Calculations on PtPd8CuFe (Cm) with r2SCAN meta-GGA yield an average distance from Fe to its 12 nearest neighbors of 2.697 Å and an average distance from Cu to its 12 nearest neighbors of 2.702 Å.
With r2SCAN meta-GGA, we obtain for Pt4Co2Cu2Fe (Cm) an average distance from Fe to its 12 nearest neighbors of 2.649 Å and an average distance from Cu to its 12 nearest neighbors of 2.668 Å.
Calculations on Ni7Pd4Fe (P2/m) with DFT (PBEsol) yield an average distance from Fe to its 12 nearest neighbors of 2.579 Å and an average distance from Pd to its 12 nearest neighbors of 2.599 Å.
With r2SCAN meta-GGA, we obtain for Ni6CoFe2Mn (P2_1/m) an average distance from Fe to its 12 nearest neighbors of 2.503 Å and an average distance from Co to its 12 nearest neighbors of 2.491 Å.